Computed values

optB88-vdW//r2SCAN+rVV10 predicts that the reaction Mo(CO)6 → Mo(CO)5* + CO on amine-functionalized monoclinic HfO2(001) bearing 3.8 bridging NH2 and 3.8 bridging OH groups per square nanometer (1.06 nm² cell) (remark: not checked against measurements; the slab has a lower form) has a reaction energy (from the separated reactants to the adsorbed products) of 0.12 eV, a reaction energy (from the separated reactants to the separated products) of 0.39 eV and a desorption energy of the gaseous product of 0.27 eV.